{"formula": "NbReGe4", "sg": "C2/m", "case": "(100) surface, 8.3 Å film", "xc": "DFT-PBEsol", "density of states within about 0.2 eV of the Fermi energy [states/eV per atom]": 0.665}